With rev-vdW-DF2, we obtain for one bromine atom incorporated substitutionally on the silicon sublattice of TiSi₂ (C54 phase) 4.6 Å below the Si/Ti-terminated (131) surface (indices refer to a cell with a < b < c) (remark: this method missed its lab check on pure metals) a reaction energy for substituting Br for Si, consuming HBr(g) and yielding ½ H₂(g) and Si(s) of 1.63 eV.